Calculated properties

## Hf2 N1 Ti1(010) surface (Immm), d<sub>slab</sub> = 6.1 Å
DFT (r2SCAN) results
vacuum work function: 3.36 eV

## Au1 Cu1 Ga2 Sc2 (Pmc2<sub>1</sub>)
DFT (PBEsol) results
cell volume per atom: 16.9 Å^3/atom

## Ga1 Hf6 Sb2 (P-62m)
DFT (PBEsol) results
cell volume per atom: 20.6 Å^3/atom

## Cu5 Ge1 (R32), neutral interstitial nitrogen, 24-atom simulation cell
SG4 results
N(E) within ~0.4 eV of E<sub>F</sub>: 0.290 states/eV per atom

## zinc monoselenide (R3m), neutral zinc monovacancy (site 2 of 4), selenium-rich, 32 atoms/cell
hybrid DFT (HSE06) results
remark: doubtful: it includes the strain energy of another functional's geometry
formation energy E<sub>f</sub>: 2.53 eV

## Ca3 O1 Si1 (Imma), substitutional carbon impurity at the oxygen site, substitution level 1/6
DFT (PBEsol) results
remark: doubtful: the moment doesn't fit the electron count, so bands are partly filled on this k-mesh
total magnetization of the cell: 0.739 μ_B
highest spin moment of any atom: 0.294 μ_B

## La2YSb2 (P4/mbm), neutral La vacancy, 30-atom cell
DFT (r2SCAN) results
N(E) within ~0.4 eV of E<sub>F</sub>: 0.739 states/eV per atom

## Ge3 Te4 (R-3m), freestanding sheet, 2L
LDA (VWN) results
remark: doubtful
N(E) within ~0.2 eV of E<sub>F</sub>: 0.622 states/eV per atom